First-principles data

Si: silicon with 2 C added and 4 Si removed, in charge state −2, structure 126a18 by PBEsol → E − E_start -0.51 eV